Simulation summary

Ba4SnGeBi4 (space group Cm) by r2SCAN+D3(BJ) (remark: doubtful: it includes the strain energy of another functional's geometry) -> enthalpy of formation -0.8 eV per atom
Mo5Al3 (space group I4/mcm), (001) surface, 11.1 Å film by vdW-DF3-opt2 (remark: doubtful: it includes the strain energy of another functional's geometry) -> surface energy per unit area 2.6 J m⁻²
SrCuIn3 (space group I4mm) by HSE06 -> calculated E_gap 0.0 eV
InLiF3, (001) film, about 13 Å thick, orientation given in the ordered crystal's axes, with thallium in place of the outermost indium by HSE06 -> calculated E_gap 0.0 eV